{"compound": "amorphous Ga2O3 (a-Ga2O3)", "system": "O atom (bonded to 3 Ga; 2.93 Å from the defect) at an O vacancy holding one H (charge +1; as H on metal; the missing O was bonded to 3 Ga; nearest metals Ga at 1.7 Å, Ga at 2.5 Å, Ga at 2.6 Å, Ga at 3.6 Å and Ga at 3.6 Å)", "method": "r2SCAN", "remark": "such values missed their lab check; a learned potential made the glass; includes a lasting rearrangement of the glass", "¹⁷O NMR quadrupolar coupling parameter C_Q [MHz]": 4.08, "ηQ": 0.22}
{"compound": "hydroxylated (101) face of α-cristobalite SiO2 with 4.9 OH nm⁻² present as single silanols", "system": "band of the C-C stretch of CH bonded to two C (mixed with the bend of CH bonded to two C; the highest in wavenumber of 4 such; 2 modes per cell) at the reacting site after the step O-H* + SiPh(OMe)3 → O-SiPh(OMe)2* + MeOH, 1.6 nm² cell", "method": "PBEsol", "remark": "not checked against measurements; the product may have lower forms; rough, from few k-points", "absolute IR intensity A per cell (E ∥ surface, both directions summed) [km/mol]": 3.0}
{"compound": "Si(100)-(2×1), with one H on each dimer atom", "system": "reaction Si-H* + Hf(NMe2)4 → Si-Hf(NMe2)3* + HNMe2 (Hf(NMe2)4 = tetrakis(dimethylamido)hafnium) at a full inhibitor layer of butylphosphonic acid (bound by BuPO3H2 + H* → PC4H10O3* + H2; 5.1 per nm²), 1.18 nm² cell, gas at 10 Pa", "method": "transition-state theory on rev-vdW-DF2//r2SCAN+rVV10", "remark": "not checked against measurements; a surface atom is drawn up, over an unknown barrier; from a constrained structure, not a true saddle; its electronic state is in doubt; other bonds change too; with estimated vibrations", "log10 of the first-order rate constant for reaction of the adsorbed species, in s⁻¹, at 250 °C": -48.7}
{"compound": "elementary step CHNH2* → CHNH* + H* on the Si-terminated (011) surface of IrSi (axes b < a < c)", "method": "rev-vdW-DF2", "remark": "this method missed its lab check", "reaction barrier measured from the adsorbed reactant [eV]": 0.81}
{"compound": "clean TiN(100)", "system": "surface Ti atom (bonded to 5 N, and to N of the adsorbate; 0.1 Å below the adsorbate-free surface's top heavy atom) beside intact adsorbed trimethyl(pyrrolidino)silane, coverage 0.86 per nm²", "method": "r2SCAN on r2SCAN+rVV10 geometries", "ground-state Bader charge of Ti [e]": 1.85, "Bader charge of Ti with the core hole (hole charge included) [e]": 1.47}
{"compound": "neutral Si atom interacting with a neutral Bi atom in vacuum", "system": "lowest electronic state found, head-on collision, by centre-of-mass energy", "method": "scalar-relativistic r2SCAN", "remark": "not checked against measurements", "distance of closest approach r0 at E = 300 eV [Å]": 0.841, "distance of closest approach r0 at E = 1000 eV [Å]": 0.596, "distance of closest approach r0 at E = 3000 eV [Å]": 0.4137}
{"compound": "adlayer of atomic N on N-terminated ε-TaN(10-11)", "system": "1.12 nm² cell", "method": "RPBE//rev-vdW-DF2", "remark": "not checked against measurements", "ΔEf per adsorbate at 0.9 nm^-2 vs. N2(g), mean [eV]": -1.22, "ΔEf per adsorbate at 3.6 nm^-2 vs. N2(g), mean [eV]": -1.14, "ΔEf per adsorbate at 4.5 nm^-2 vs. N2(g), mean [eV]": -0.75}
{"compound": "Pd2Si", "space_group": "P-62m", "system": "interstitial O, under 1 bar each of H2O and H2, if no compound forms", "method": "PBEsol on rescaled r2SCAN geometries", "remark": "not checked against measurements", "base-10 logarithm of the solid solubility of oxygen at 100 °C in atoms per matrix atom": -33.4, "base-10 logarithm of the solid solubility of oxygen at 400 °C in atoms per matrix atom": -19.2, "base-10 logarithm of the solid solubility of oxygen at 800 °C in atoms per matrix atom": -12.4}
{"compound": "amorphous In-Ga-Zn-O (In:Ga:Zn = 1:1:4)", "system": "H atom (neighbours Zn at 1.77 Å (which has 4 O), In at 1.94 Å (4 O), Zn at 1.95 Å (3 O); nearest O at 2.54 and 2.61 Å) at an O vacancy holding two H (charge +1; as two H on metals; the missing O was bonded to 2 In and 2 Zn; nearest metals Zn at 2.0 Å, In at 2.0 Å, Zn at 2.2 Å, In at 2.9 Å and Ga at 3.0 Å)", "method": "HSE06 on r2SCAN geometries", "remark": "a learned potential made the glass; the structure isn't a minimum in HSE06; this form is never the stable one in HSE06", "¹H isotropic hyperfine parameter a [MHz]": 64.4, "¹H hyperfine interaction along the principal axis of weakest coupling [MHz]": 61.6, "¹H hyperfine interaction along the principal axis of second-strongest coupling [MHz]": 62.6, "principal hyperfine parameter Aii of ¹H (largest in magnitude) [MHz]": 69.0}
{"compound": "a 3-atom Sb cluster on a free monolayer of MoS2, with one top S in 16 missing", "system": "lowest form found, unreacted with the surface", "method": "r2SCAN+rVV10", "remark": "this method missed its lab check; each separated part has a vacancy of its own", "energy per atom to break the cluster up completely into isolated adatoms on the surface [eV]": -0.81, "energy required to detach a single atom from the cluster onto the bare surface as an isolated adatom [eV]": -0.76}
{"compound": "fragmentation of a C6 chain adsorbed on Mo(321) into surface-bound CCCC and C2", "system": "chain-C6: a chain of bare carbon atoms", "method": "harmonic transition-state theory on rev-vdW-DF2", "remark": "this method missed its lab check on barriers; further bonds break past the saddle", "base-10 logarithm of the forward reaction rate constant in s⁻¹ at 200 °C": 8.5, "base-10 logarithm of the forward reaction rate constant in s⁻¹ at 300 °C": 9.3, "base-10 logarithm of the forward reaction rate constant in s⁻¹ at 400 °C": 9.9, "lg(k_rev/s⁻¹) at 300 °C, site-normalised, unit coverages": 3.5}
{"compound": "the gas-phase dissociative electron attachment e⁻ + WF → W⁻ + F", "method": "ωB97M-V//ωB97X-D3(BJ)", "remark": "not checked against measurements", "Eth (thermochemical, 0 K) [eV]": 4.40}
{"compound": "α-PbO2-structured TiO2 with 4 Zr replacing Ti for every 8 formula units", "system": "one quasi-random cell, stress-free, space group P1", "method": "r2SCAN+rVV10", "remark": "not checked against measurements; the α-PbO2-type cell is partly reconstructed; the α-PbO2-type cell's phonons weren't tested", "smallest lattice constant [Å]": 4.813, "length of the second-longest cell vector [Å]": 5.025, "longest unit-cell edge [Å]": 5.425, "V/Z [Å^3]": 32.75, "maximum deviation of the atoms from their ideal crystallographic positions [Å]": 0.55}
{"compound": "gaseous SiI(OMe)3", "system": "name: iodotrimethoxysilane", "method": "PBE0-D3(BJ)//ωB97X-D3(BJ)", "remark": "not checked against measurements; the ion is at best metastable", "electron affinity (adiabatic) [eV]": 0.01, "VDE (anion) [eV]": 2.10}
{"compound": "gaseous AlBr", "system": "name: aluminium monobromide", "method": "CCSD(T)//ωB97X-D3(BJ)", "remark": "not checked against measurements", "vertical electron affinity [eV]": 0.17, "electron affinity (adiabatic) [eV]": 0.28, "VDE (anion) [eV]": 0.38}
{"compound": "gas-phase reaction e + VOBr → VO + Br⁺ + 2e", "method": "B2GP-PLYP-D3(BJ)//ωB97X-D3(BJ)", "remark": "not checked against measurements", "Eth (thermochemical, 0 K) [eV]": 15.52}
{"compound": "gaseous SnCl4(thf)", "system": "name: tetrachloro(tetrahydrofuran)tin", "method": "ωB97M-V without VV10//ωB97X-D3(BJ)", "remark": "not checked against measurements", "average static electronic dipole polarizability [Å^3]": 21.2}
{"compound": "tetragonal (P42/nmc) HfO2 with Ta on 12.5% of the cation sites and N on 6.25% of the anion sites", "system": "stress-free, one quasi-random Hf28Ta4O60N4 cell", "method": "r2SCAN+rVV10", "remark": "not checked against measurements; the tetragonal cell is distorted, and is tetragonal only on average", "pseudocubic lattice parameter, shortest axis [Å]": 5.051, "intermediate pseudocubic lattice constant [Å]": 5.060, "longest pseudocubic lattice parameter [Å]": 5.202}
{"compound": "B-doped wurtzite AlN with B on 2.08% of cation sites", "system": "stress-free, one quasi-random Al47BN48 cell", "method": "HSE06", "remark": "not checked against measurements", "lattice parameter a [Å]": 3.094, "lattice parameter c [Å]": 4.951}
{"compound": "one gallium atom incorporated at the ruthenium lattice site 2.2 Å below the ruthenium/silicon-terminated (110) surface of RuSi with the CsCl-type structure", "method": "BEEF-vdW on rescaled rev-vdW-DF2 geometries", "remark": "the same calculation in rev-vdW-DF2 missed its lab check on pure metals", "ΔE_sub (Ga from GaH3(g) − 3/2 H2(g), Ru to Ru(s)) [eV]": 1.12, "impurity segregation energy, E(this site) − E(same site type 4.2 Å deep) [eV]": -0.82}
{"compound": "the gas-phase dissociative electron attachment e⁻ + InI → In + I⁻", "method": "PBE0-D3(BJ)//ωB97X-D3(BJ)", "remark": "not checked against measurements", "Eth (thermochemical, 0 K) [eV]": 0.27}
{"compound": "Mg-doped wurtzite ZnO with Mg on 33.3% of cation sites", "system": "stress-free, one quasi-random Zn32Mg16O48 cell", "method": "HSE06", "remark": "not checked against measurements", "lattice parameter a [Å]": 3.255, "lattice parameter c [Å]": 5.182}
{"compound": "OH-terminated amorphous HfO2 (6.7 OH nm⁻²)", "system": "reaction O-H* + Hf(NMe2)4 → O-Hf(NMe2)3* + HNMe2 (Hf(NMe2)4 = tetrakis(dimethylamido)hafnium) at a full inhibitor layer of benzenethiol (bound by PhSH + OH* → C6H5S* + H2O; 4.2 per nm²), less one molecule per cell,, 1.19 nm² cell, gas at 10 Pa", "method": "transition-state theory on ωB97M-V//r2SCAN+rVV10", "remark": "not checked against measurements; a surface atom is drawn up, over an unknown barrier; from a constrained structure, not a true saddle; one patch of a glass that a learned potential made; with estimated vibrations", "log10 of the first-order rate constant for reaction of the adsorbed species, in s⁻¹, at 250 °C": -5.8}
{"compound": "the reaction Co(EtCp)* + H* → Co* + EtCpH* on Co(0001)", "system": "EtCpH: 1-ethylcyclopentadiene", "method": "optB88-vdW//rev-vdW-DF2", "remark": "the same calculation in rev-vdW-DF2 missed its lab check; only an estimate, as no saddle converged", "activation energy relative to the separately adsorbed reactants [eV]": 2.12}